Calculated properties

| Compound | Symmetry | System | Theory | Remark | Result |
|---|---|---|---|---|---|
| fluorinated anatase-phase TiO2(001) with 4.7 nm⁻² of terminal F | - | etch step *TiF + HCl(g) → *TiF-Cl + H (on 1 O) (HCl splitting its H-Cl bond), simulation cell with a 1.28 nm² cross-section parallel to the surface | r²SCAN+rVV10 | the saddle covers only a later part of the step | Ti-Cl distance at the transition state (a bond that the reaction forms) 2.60 Å; Cl-H distance at the transition state (a bond that the reaction breaks) 1.38 Å; lower bound on the transition state's imaginary frequency 306 cm-1 |
| monolayer CuInP2Se6 with a CuInP2S6-type structure | - | ε_biaxial = +2%, optimized from a polar input structure, P along +z | PBEsol | not checked against measurements | valence band maximum relative to the vacuum above -5.526 eV; conduction band minimum relative to the vacuum above -4.615 eV |
| amorphous Ru30Ta45N25 | - | melt-quenched | LDA on PBEsol geometries | a learned potential made the glass | density of states at the Fermi level 0.57 states/(eV atom) |
| beta-Si3N4 (0001) (clean surface) | - | N atom (in C6H14NSi; bonded to 2 C and Si) of reacted SiH3(NiPr2) (split into C6H14NSi (on N and Si), H (on Si) and 2 × H (on N)), adsorption density 0.67 nm⁻² | r²SCAN on r²SCAN+rVV10 geometries | the surface is metastable, as it has a lower form; other products may be lower | Bader charge of N (ground state) -1.54 e; Bader charge of N (with the core hole, counting its charge) -1.33 e; adsorbate's gain of Bader electrons with the core hole (which overstates the charge transfer) 0.19 |
| F-terminated amorphous Al2O3 (7.2 F nm⁻²) | - | surface Al atom (bonded to 2 F and 2 O, and to N of the adsorbate; 0.8 Å below the adsorbate-free surface's top heavy atom) beside intact adsorbed SiMe2(NMe2)2, adsorption density 0.90 nm⁻² | HSE06 ΔSCF on r²SCAN+rVV10 geometries | its lab check passed, but had no case like this; one small patch, and a learned potential made the glass; the surface is metastable, as it has a lower form; its calibration, in a metal, may not carry over | core-level Al 2p3/2 binding energy (from the vacuum level of the adsorbate-free surface, calibrated to one measured line) 81.25 eV |
| the reaction NiCp(NO)* → Ni(cyclo[CCHCHCHCH])(NO)* + H* on Ni-terminated δ-Ni2Si(100) (axes b < a < c) precovered with 15.3 Si per nm² | - | 1.05 nm² cell | r²SCAN+rVV10//rev-vdW-DF2 | the same calculation in rev-vdW-DF2 missed its lab check on clean surfaces' barriers; the surface itself rearranges; an adsorbed state may be short-lived; a lower path, on which other bonds change too, may exist | reverse activation barrier from the separately adsorbed products 2.62 eV |
| monoclinic HfO2 | P21/c | N on O's site next to Sn on Hf's site, charge +1, on the O site with 3 Hf at 2.04 to 2.14 Å, atom: N with 1 O at 1.51 Å, 1 Sn at 2.11 Å and 2 Hf at 2.20 Å, part of the defect | r²SCAN ΔSCF | such values missed their lab check | core-level N 1s binding-energy shift (relative to N on O's site at charge -1) 3.04 eV; initial-state part of the N 1s shift (relative to N on O's site at charge -1) 2.86 eV; final-state (screening) part of the N 1s shift (relative to N on O's site at charge -1) 0.18 eV |
| atomic H coadsorbed with a pre-existing C adlayer (8.9 atoms nm⁻²) on Si-terminated Mo3Si(110) | - | 1.35 nm² of surface per periodic cell | RPBE//rev-vdW-DF2 | the same calculation in rev-vdW-DF2 missed its lab check on clean surfaces; the surface itself rearranges; may include a further rebuilding of the surface | formation energy (against H2(g)) -0.48 eV; change in adsorption energy from the clean surface (positive if weaker) -0.55 eV |
| Al2O3 on GaAs(001) (Ga-term.) | - | O atom (bonded to 2 Ga at 1.85 to 1.90 Å and 1 Al at 1.89 Å; 1.9 Å from the defect's centre; 0.1 Å into the amorphous Al2O3 from the interface) at a Ga dangling bond (backed by two As and one O) (charge +1; 1.1 Å into the GaAs from the interface) in a stack | HSE06 ΔSCF | atoms' shifts narrowly missed their lab check; one small model of the interface | core-level O 1s binding-energy shift (relative to the mean line inside the amorphous Al2O3 without the defect) -0.38 eV |
| the first intermediate in the aqueous cleavage of the Si-N bond of Si(OSiH3)2(NH2)-NHSiH3 (a cluster model of silicon oxynitride) by two HF | - | 3 further explicit waters, etchant at 1 mol/L, its parts already together, associative path; at this point: adduct | ωB97M-V/SMD//B3LYP-D4 | - | Si-N Wiberg bond order (bond to the leaving group) 0.75; intrinsic atomic orbital charge on the central Si 1.84 e; intrinsic atomic orbital charge on the leaving N -1.17 e; Si-F Wiberg bond order (new bond) 0.47 |
| diamond (carbon) | - | O–vacancy pair, spin state with total moment 3 μB for defect charge -1 and 2 μB for defect charge -2 | DD-r²SCAN | the spin is unsure; a lower electronic state was found; from an extrapolated curve; such barriers missed their lab check, and real ones can be far lower | classical capture barrier from the configuration-coordinate curves (electron capture at charge -1) 0.05 eV |
| cubic indium(III) oxide | - | Mn on the In site, In(C2) site, +1 charge state, 3 unpaired electrons, without free-carrier scattering, defect density 1×10^20 cm^-3 | r²SCAN + T-matrix and Boltzmann transport | this method missed its lab check on dopants that give free carriers; the defect's scattering is probably a little low; leaves out scattering by the defect's spin or reorientation | reduction of the lattice thermal conductivity at 300 K 7.6 %; added thermal resistivity at 300 K 6.1 m K/kW |